Calculated properties

We ran r2SCAN+rVV10 on AlInSe$_{2}$Te$_{2}$Zn (space group P1) (remark: without LO-TO splitting) and found that its highest phonon wavenumber at q = 0 (without LO–TO splitting) is 352 cm⁻¹. When As$_{2}$LaO$_{2}$YZn$_{2}$ (space group P4mm) is calculated with DFT-r2SCAN (remark: without LO-TO splitting), the highest phonon wavenumber at q = 0 (without LO–TO splitting) is 465 cm⁻¹. We ran DFT-r2SCAN on BiPtSe (space group P2$_{1}$3) (remark: without LO-TO splitting) and found that its highest phonon wavenumber at q = 0 (without LO–TO splitting) is 166 cm⁻¹. When BiF$_{11}$Mo$_{2}$ (space group Ibam) is calculated with r2SCAN+U (remark: has imaginary modes; without LO-TO splitting), the highest phonon wavenumber at q = 0 (without LO–TO splitting) is 654 cm⁻¹. We ran r2SCAN+rVV10 on CuInMnTe$_{3}$ (space group Cm) (remark: without LO-TO splitting) and found that its highest phonon wavenumber at q = 0 (without LO–TO splitting) is 202 cm⁻¹. When O$_{2}$Pd (space group Pnnm) is calculated with DFT-r2SCAN (remark: without LO-TO splitting), the highest phonon wavenumber at q = 0 (without LO–TO splitting) is 677 cm⁻¹. When LiNb3O8 (space group P21/c) is calculated with DFT-r2SCAN (remark: without LO-TO splitting), the highest phonon wavenumber at q = 0 (without LO–TO splitting) is 902 cm⁻¹. We ran DFT-r2SCAN on CuNb(PO4)2 (space group P21/m) (remark: without LO-TO splitting) and found that its highest phonon wavenumber at q = 0 (without LO–TO splitting) is 1264 cm⁻¹.